DFT results

With r2SCAN+rVV10, we obtain for the polar o-phase of Hf0.5Zr0.5O2 (Pca2₁) (+3% biaxial strain relative to the polar phase's (111) plane, lowest-energy orientation for this phase, one Hf16Zr16O64 SQS cell) an effective coordination number of Hf of 6.6, an average bond distance of Hf to its bonded neighbors of 2.143 Å, an effective coordination number of Zr of 6.5, an average bond distance of Zr to its bonded neighbors of 2.153 Å, an effective coordination number of O of 3.3 and an average bond distance of O to its bonded neighbors of 2.149 Å.

With ωB97M-V/SMD//B3LYP-D4 with no outer waters, we obtain for the aqueous conversion of [Hf(C6H5O7)(OH)3]²⁻ (distorted octahedral, singlet, ligand bound by 1 alcohol OH and 2 carboxyl O, protonated at coordinated alcohol O) to [Hf(C6H5O7)(OH)3]²⁻ (octahedral, singlet, ligand bound by 1 alcohol O and 2 carboxyl O, protonated at carboxyl O) (ligand, in any protonation state: citrate) (remark: not checked against measurements) a standard Gibbs free energy change at 25 °C of -1.3 kJ/mol.